We ran DFT-PBEsol on the (110) surface of Na5Cl4Br (C2/m) (11.4 Å film) and found that its surface energy σ is 0.4 J/m^2.
When Pd2AuCu4 (Cmcm, orthorhombic) is calculated with SevenNet-0 (machine-learned potential) (remark: doubtful: it relaxed to a cell whose proportions differ from the given one's by over 8%), the S-wave velocity of the polycrystalline material is 1.775 km/s and the Debye temperature derived from elastic moduli is 248.7 K.
We ran DFT-HSE06 on the (110) surface of Cs2RbFeF6 (Fm-3m) (9.7 Å film) and found that its calculated Eg is 4.9 eV.
When the Ta5Ru (110) surface (P4/mmm, tetragonal) (thickness t = 4.5 Å) is calculated with MS-PBEl, the density of states within about 0.2 eV of the Fermi energy is 1.266 states/eV per atom.
When Ag5Cu2 (I4/mmm, tetragonal) is calculated with optPBE-vdW, the density of states within about 0.4 eV of the Fermi energy is 0.279 states/eV per atom.
When a neutral Mg(Sc) center in MgSc3O (Pm-3m, cubic) (40-site supercell) is calculated with vdW-DF-cx, the density of states within about 0.4 eV of the Fermi energy is 0.735 states/eV per atom.
We ran DFT-HSE06 on Ca2LaInSeS3 (Pm, monoclinic) and found that its cell volume per atom is 26 A^3/atom.
We ran DFT-HSE06 on the Ag5In2Sn2 (010) surface (P-1, triclinic) (thickness t = 10.2 Å) and found that its calculated Eg is 0.0 eV.
When Rb3AuSn4 (Pmmn, orthorhombic) is calculated with DFT-PBEsol, the calculated Eg^dir is 0.728 eV.
When a Mn(Hf) center (14-fold site) in Hf3GaC (Cmcm, orthorhombic) (dopant: Mn, 8.33%) is calculated with DFT-PBEsol, the unit-cell edge length a is 3.299 angstrom, the cell parameter along the b axis is 11.38 angstrom, the unit-cell parameter c is 8.633 angstrom, the mean distance between the dopant and its 2 nearest neighbours is 2.083 angstrom and the lattice volume change on a per-atom basis is -2.494 %.
When the RuAsTe (001) surface (P21/c, monoclinic) (thickness t = 14.7 Å) is calculated with DFT-HSE06, the calculated Eg is 0.0 eV.
We ran DFT-HSE06 on the Y2LuScO6 (010) surface (P21/c, monoclinic) (thickness t = 10.9 Å) and found that its calculated Eg^dir is 4.838 eV.